DFT results

- delta′-NbN [P63/mmc], neutral N interstitial, 36-atom cell, Nb-rich: WC (remark: doubtful: it includes the strain energy of another functional's geometry) defect formation energy 6.73 eV
- AgCuAl2O4 [P-6m2], neutral O interstitial, 32-atom cell, from the pure elements: PBE+D3 (remark: doubtful: it includes the strain energy of another functional's geometry) defect formation energy 0.48 eV
- Ga2NAs [Cm], neutral N vacancy (site 1 of 4), 32-atom cell, from the pure elements: r2SCAN defect formation energy 1.98 eV
- Rb3Bi [P63/mmc], neutral Rb vacancy (11-fold site), 24-atom cell, Rb-rich: PBE+D3(BJ) (remark: doubtful: it includes the strain energy of another functional's geometry) defect formation energy 1.12 eV
- GaAlN₂ [P3m1, No. 156], neutral hydrogen interstitial, 36-atom supercell, elemental reference states: PBE+D3(BJ) (remark: doubtful: it includes the strain energy of another functional's geometry) defect formation energy 3.29 eV
- Mo₈V₂Ge₃Si₃ [C2, No. 5], neutral molybdenum-site vacancy (13-fold site), 32-atom supercell, elemental reference states: PBE defect formation energy 1.58 eV
- HfSTe [P3m1, No. 156], neutral tellurium-site vacancy (site 4 of 4), 36-atom supercell, elemental reference states: PBE+D3(BJ) defect formation energy 2.63 eV
- In₆PAs₅ [P3m1, No. 156], neutral antisite phosphorus on the arsenic sublattice (site 2 of 5), 36-atom supercell, elemental reference states: PBE defect formation energy 0.00 eV
- HgCdSe₂ [R3m, No. 160], neutral antisite selenium on the mercury sublattice, 28-atom supercell, elemental reference states: PBE defect formation energy 1.63 eV
- A15 Ti3Ir [Pm-3n], neutral Ir-on-Ti antisite, 32-atom cell, Ir-rich: PBE defect formation energy -2.22 eV
- Pb₃S₂Se [P1̄, No. 2], neutral antisite selenium on the lead sublattice (next to 5 S and 1 Se), 36-atom supercell, elemental reference states: PET-OMat-S (machine-learned potential) defect formation energy 2.53 eV
- Cu₂SrSb₂ [P4/nmm, No. 129], neutral copper-site vacancy (4-fold site), 30-atom supercell, elemental reference states: rSCAN (remark: doubtful: it includes the strain energy of another functional's geometry) defect formation energy 0.18 eV
- Nb₂CAs MAX phase, neutral interstitial arsenic, 32-atom supercell, elemental reference states: vdW-DF-cx (remark: doubtful: it includes the strain energy of another functional's geometry) defect formation energy 6.30 eV
- InAl2P3 [Pmm2], neutral P vacancy (site 3 of 4), 24-atom cell, from the pure elements: PBEsol+D3(BJ) (remark: doubtful: it includes the strain energy of another functional's geometry) defect formation energy 3.57 eV
- GaSc₂Y₃N₆ [P3m1, No. 156], neutral antisite gallium on the scandium sublattice (site 1 of 2), 36-atom supercell, elemental reference states: SevenNet-0 (machine-learned potential) defect formation energy 3.96 eV
- InSc₃N₄ [Cmmm, No. 65], neutral nitrogen-site vacancy (next to 1 In and 5 Sc), 32-atom supercell, elemental reference states: r2SCAN (remark: doubtful: it includes the strain energy of another functional's geometry) defect formation energy 3.66 eV